## Fm-3m VN(100) on top of I4/mmm Ca₄Bi₂O(001)
r2SCAN+rVV10 results
remark: this method failed a lab check: work of separation
W_sep: 0.967 J m-2

## F-43m InAs(110) on top of I-42d CuInS₂(101)
r2SCAN+rVV10 results
W_sep: 0.857 J m-2
shortest interfacial contact distance: 2.56 Å
interface dipole barrier: -0.562 eV

## Fm-3m PaN(111) on I41/amd YPO4(100)
r2SCAN+rVV10 results
remark: this method failed a lab check: work of separation
W_sep: 1.32 J m-2

## P4₂/mnm RuO₂(100) on top of Pm-3m Sr₃SnO(110)
r2SCAN+rVV10 results
W_sep: 2.01 J m-2
shortest interfacial contact distance: 2.31 Å
ΔΦ (RuO₂ relative to Sr₃SnO): 3.91 eV

## Pnnm RuSb₂(010) on top of C2/c BiVO₄(11-1)
r2SCAN+rVV10 results
W_sep: 0.341 J m-2
shortest interfacial contact distance: 2.10 Å
interface dipole barrier: 0.461 eV

## P2₁3 PtAl(100) on top of Fm-3m NdTe(100)
r2SCAN+rVV10 results
W_sep: 1.56 J m-2
shortest interfacial contact distance: 2.73 Å
ΔΦ (PtAl relative to NdTe): 1.59 eV

## P-6m2 TaN(10-10) on R-3 Ba2BiSbO6(11-20)
r2SCAN+rVV10 results
remark: this method failed a lab check: work of separation
W_sep: 1.10 J m-2

## Pnnm FeP₂(010) on top of Fm-3m ZrO₂(110)
r2SCAN+rVV10 results
W_sep: 1.25 J m-2
shortest interfacial contact distance: 1.61 Å
interface dipole barrier: 2.51 eV

## Fm-3m Fe₃Si(111) on top of C2/c Lu₂SiO₅(10-1)
r2SCAN+rVV10 results
remark: this method failed a lab check: work of separation
W_sep: 1.44 J m-2

## Fm-3m SrO(100) on top of Pnma Ca₂SiO₄(100)
r2SCAN+rVV10 results
W_sep: 0.737 J m-2
shortest interfacial contact distance: 2.29 Å
interface dipole barrier: 0.449 eV

## Pm-3m NbRh₃(111) on top of Pmmn Cu₃Ge(100)
r2SCAN+rVV10 results
W_sep: 4.01 J m-2
shortest interfacial contact distance: 2.52 Å
ΔΦ (NbRh₃ relative to Cu₃Ge): 0.423 eV

## R-3m Ba₃Nb₂O₈(01-12) on top of I-42d CuInSe₂(110)
r2SCAN+rVV10 results
W_sep: 0.813 J m-2
shortest interfacial contact distance: 2.07 Å
interface dipole barrier: -1.71 eV

## Fm-3m CaF2(111) on P42/mnm MnF2(100)
r2SCAN+rVV10 results
W_sep: 0.764 J m-2
shortest interfacial contact distance: 2.04 Å
interface dipole barrier: -0.820 eV

## P63/mmc C(0001) on R-3m Ba3Nb2O8(0001)
r2SCAN+rVV10 results
remark: this method failed a lab check: work of separation
W_sep: 0.324 J m-2

## R-3 MgTiO₃(0001) on top of P6₃/mmc WS₂(0001)
r2SCAN+rVV10 results
W_sep: 0.460 J m-2
shortest interfacial contact distance: 2.69 Å
interface dipole barrier: -0.172 eV

## Fm-3m CaS(100) on C2/m Gd3BiO3(100)
r2SCAN+rVV10 results
W_sep: 0.795 J m-2
shortest interfacial contact distance: 2.36 Å
interface dipole barrier: -0.455 eV

## P6₃/mmc Mg(10-10) on top of Cmcm ScGe(111)
r2SCAN+rVV10 results
W_sep: 1.43 J m-2
shortest interfacial contact distance: 2.64 Å
ΔΦ (Mg relative to ScGe): -0.530 eV

## Fm-3m Pb(111) on top of Im-3m W(110), fit 2
r2SCAN+rVV10 results
W_sep: 2.34 J m-2
shortest interfacial contact distance: 2.87 Å
ΔΦ (Pb relative to W): -1.23 eV

## Cmc2₁ Cs₂Se₃(110) on top of F-43m GaAs(111)B, fit 2
r2SCAN+rVV10 results
W_sep: 0.740 J m-2
shortest interfacial contact distance: 2.35 Å
interface dipole barrier: -1.43 eV

## R3m CsGeI₃(11-20) on top of F-43m GaSb(110)
r2SCAN+rVV10 results
W_sep: 0.378 J m-2
shortest interfacial contact distance: 2.64 Å
interface dipole barrier: -0.681 eV

## Fm-3m BaO(100) on top of I4/mmm Nd₂O₂Te(102)
r2SCAN+rVV10 results
W_sep: 0.884 J m-2
shortest interfacial contact distance: 2.37 Å
interface dipole barrier: -1.30 eV

## Fm-3m TiN(100) on Fm-3m PbS(100)
r2SCAN+rVV10 results
remark: this method failed a lab check: work of separation
W_sep: 0.923 J m-2

## Cmcm BaPd(010) on P-4m2 Ga2AsP(100) [zincblende (110)], fit 2
r2SCAN+rVV10 results
remark: this method failed a lab check: work of separation
W_sep: 0.998 J m-2

## Fm-3m Li₂S(111) on top of P6₃/mmc MoSe₂(0001)
r2SCAN+rVV10 results
W_sep: 0.314 J m-2
shortest interfacial contact distance: 2.93 Å
interface dipole barrier: -0.327 eV

## I4/mmm ZrAl₃(101) on top of P6₃/m AcBr₃(10-11)
r2SCAN+rVV10 results
remark: this method failed a lab check: work of separation
W_sep: 0.445 J m-2

## P63mc AlN(10-10) on P-3m1 Sm2O2S(01-11)
r2SCAN+rVV10 results
W_sep: 1.47 J m-2
shortest interfacial contact distance: 1.73 Å
interface dipole barrier: 0.787 eV

## R-3c NaNO3(10-14) on P2/c InNbO4(110)
r2SCAN+rVV10 results
W_sep: 0.728 J m-2
shortest interfacial contact distance: 2.25 Å
interface dipole barrier: -1.36 eV

## Im-3m W(110) on Im-3m K(110)
r2SCAN+rVV10 results
W_sep: 1.18 J m-2
shortest interfacial contact distance: 3.23 Å
ΔΦ (W relative to K): 2.78 eV

## Fm-3m Ca(111) on top of P6₃/mcm Hf₅Si₃(0001)
r2SCAN+rVV10 results
W_sep: 1.99 J m-2
shortest interfacial contact distance: 3.08 Å
ΔΦ (Ca relative to Hf₅Si₃): -0.0692 eV

## P6/mmm VB₂(10-11) on top of R-3m Bi₂Te₂Se(0001)
r2SCAN+rVV10 results
remark: this method failed a lab check: work of separation
W_sep: 0.554 J m-2

## I-42m V₃S(110) on top of I4/mcm Hf₂Si(001)
r2SCAN+rVV10 results
W_sep: 3.46 J m-2
shortest interfacial contact distance: 2.54 Å
ΔΦ (V₃S relative to Hf₂Si): -0.609 eV

## Fd-3m Ge(110) on Pnma BaCu2Se2(100)
r2SCAN+rVV10 results
W_sep: 1.43 J m-2
shortest interfacial contact distance: 2.32 Å
interface dipole barrier: 0.247 eV